Computed values

At the harmonic transition-state theory on optB88-vdW//rev-vdW-DF2 level, the reaction Ru(CH2C(CH)CH2)(CO)3* → Ru(CO)3* + CH2C(CH)CH2* on Ru(10-15) (remark: the same calculation in rev-vdW-DF2 missed its lab check on barriers; the barrier may be too low, as DFT didn't follow the whole path) shows a 200 °C forward rate constant, log10(k/s⁻¹) of 8.2, a 300 °C forward rate constant, log10(k/s⁻¹) of 9.0, a 400 °C forward rate constant, log10(k/s⁻¹) of 9.5 and a common logarithm of the rate constant of the back reaction in s⁻¹ per site, at 300 °C and unit coverages of 4.7.
According to harmonic transition-state theory on optB88-vdW//rev-vdW-DF2, the reaction CH3N(CH2)CHCHN(CH2)CH3* → CH3N(CH2)CHCN(CH2)CH3* + H* on Ni-terminated δ-Ni2Si(100) (axes b < a < c) (remark: the same calculation in rev-vdW-DF2 missed its lab check on barriers) has a 200 °C forward rate constant, log10(k/s⁻¹) of 0.4, a 300 °C forward rate constant, log10(k/s⁻¹) of 2.8, a 400 °C forward rate constant, log10(k/s⁻¹) of 4.4 and a common logarithm of the rate constant of the back reaction in s⁻¹ per site, at 300 °C and unit coverages of 9.4.
According to harmonic transition-state theory on rev-vdW-DF2, Si2Cl6(ads) → 2 SiCl3(ads) on NiSi2(111) with Si termination (remark: this method missed its lab check on barriers; a lower path, on which other bonds change too, may exist; only an estimate, as no saddle converged) has a 200 °C forward rate constant, log10(k/s⁻¹) of 2.0, a 300 °C forward rate constant, log10(k/s⁻¹) of 3.8, a 400 °C forward rate constant, log10(k/s⁻¹) of 5.2, a common logarithm of the rate constant of the back reaction in s⁻¹ per site, at 300 °C and unit coverages of -8.4 and a log10 of the reaction probability per gas-surface collision at 300 °C of -9.3.
According to harmonic transition-state theory on RPBE//rev-vdW-DF2, CCHCHCHCHC(ads) → 2 CHCHC(ads) on Mo3Si(110) with Si termination has a 200 °C forward rate constant, log10(k/s⁻¹) of 2.6, a 300 °C forward rate constant, log10(k/s⁻¹) of 4.5, a 400 °C forward rate constant, log10(k/s⁻¹) of 5.8 and a common logarithm of the rate constant of the back reaction in s⁻¹ per site, at 300 °C and unit coverages of -2.3.